Calculated properties

Formula	System	Theory	Remark	Monolayer thickness (from the uncoated surface's top atom to the molecules', not counting H) [Å]
uncoated RuAl(110) substrate	ordered monolayer of the carboxylic acid C11H5F17O2 (R-COOH → RCOO* + ½ H2, R = 1H,1H,2H,2H-perfluorodecyl), 2.66 molecules per nm², 1 per cell	rev-vdW-DF2	this kind of calculation missed its lab check; r2SCAN+rVV10's magnetism here may be an artefact	12.5
(0001) face of bare ruthenium	ordered monolayer of the carboxylic acid C7H5F9O2 (R-COOH → RCOO* + ½ H2, R = 1H,1H,2H,2H-perfluorohexyl), 2.65 molecules per nm², 1 per cell	rev-vdW-DF2	this kind of calculation missed its lab check	8.9